Calculated properties

[HSE06 hybrid DFT] tetragonal Cs2NiH4 [I4/mmm]: enthalpy of formation = -0.27 eV atom⁻¹
[r²SCAN+rVV10] TiCr2S6 [C2/m] (remark: doubtful: it includes the strain energy of another functional's geometry): enthalpy of formation = -1.06 eV atom⁻¹
[r2SCAN meta-GGA] Sr2CaZn9 [C2/m]: enthalpy of formation = -0.20 eV atom⁻¹
[HSE06 hybrid DFT] In2S [P31m] (remark: doubtful: it includes the strain energy of another functional's geometry): enthalpy of formation = -0.32 eV atom⁻¹
[PET-OMAD-S (machine-learned potential)] CuHg2BS4 [I-4]: enthalpy of formation = -0.29 eV atom⁻¹
[DFT (PBEsol)] orthorhombic TiTa2Mo [Immm]: enthalpy of formation = -0.07 eV atom⁻¹
[HSE06 hybrid DFT] BaAu3Ge [I4mm] (remark: doubtful: it includes the strain energy of another functional's geometry): enthalpy of formation = -0.51 eV atom⁻¹
[PET-OMat-S (machine-learned potential)] tetragonal Rh5Pt4 [I4/mmm]: enthalpy of formation = -0.03 eV atom⁻¹
[r2SCAN meta-GGA] tetragonal Pt8Ni [I4/mmm]: enthalpy of formation = -0.04 eV atom⁻¹
[HSE06 hybrid DFT] tetragonal HfTiMoPd [P4mm] (remark: doubtful: it includes the strain energy of another functional's geometry): enthalpy of formation = -0.48 eV atom⁻¹
[DFT-LDA] ZrNi2Sn [Fm-3m] (remark: doubtful: it includes the strain energy of another functional's geometry): enthalpy of formation = -0.56 eV atom⁻¹
[DFT (PBEsol)] stannite-type Cu2HgSnSe4: enthalpy of formation = -0.27 eV atom⁻¹
[RPA@r²SCAN] cubic Ba2ZrTaO6 [Fm-3m]: enthalpy of formation = -3.34 eV atom⁻¹
[r²SCAN-L] IrNiCu2Ag3 [Cm] (remark: doubtful: it includes the strain energy of another functional's geometry): enthalpy of formation = 0.25 eV atom⁻¹
[rev-vdW-DF2] monoclinic TiSn4S8Se2 [C2/m]: enthalpy of formation = -0.62 eV atom⁻¹
[r²SCAN+rVV10] tetragonal TiCo2Al2 [I4mm] (remark: doubtful: it includes the strain energy of another functional's geometry): enthalpy of formation = -0.44 eV atom⁻¹
[DFT-LDA] rhombohedral Zr2GaN [R3m] (remark: doubtful: it includes the strain energy of another functional's geometry): enthalpy of formation = -1.41 eV atom⁻¹
[PET-OMat-S (machine-learned potential)] RhCo4Ga5 [P4/mmm]: enthalpy of formation = -0.34 eV atom⁻¹
[r2SCAN meta-GGA] orthorhombic ordered Mg0.5Zn0.5Se0.125Te0.875 [Pmm2]: enthalpy of formation = -0.83 eV atom⁻¹
[DFT (PBEsol)] Ti5AlPb2 [I4/mcm]: enthalpy of formation = -0.21 eV atom⁻¹
[DFT (PBEsol)] rhombohedral ordered In0.5Al0.5Se [R3m]: enthalpy of formation = -0.61 eV atom⁻¹
[HSE06 hybrid DFT] monoclinic IrP2 [P21/c] (remark: doubtful: it includes the strain energy of another functional's geometry): enthalpy of formation = -0.92 eV atom⁻¹
[HSE06 hybrid DFT] monoclinic Co2Ni3Cu2 [Cm] (remark: doubtful): enthalpy of formation = -0.04 eV atom⁻¹
[BEEF-vdW] rhombohedral CoCuSn6 [R-3] (remark: doubtful: it includes the strain energy of another functional's geometry): enthalpy of formation = 0.13 eV atom⁻¹